DFT results

Al diffusion along the Σ5 (001) twist grain boundary in bcc Mo; RPBE (remark: the same calculation in r2SCAN missed its lab check); Em of the substitutional Al–Mo vacancy pair along [310]: 1.12 eV; Em of the substitutional Al–Mo vacancy pair along [-130]: 1.12 eV; Em of the Al interstitial/interstitialcy along [310]: 1.48 eV; Em of the Al interstitial/interstitialcy along [-130]: 1.48 eV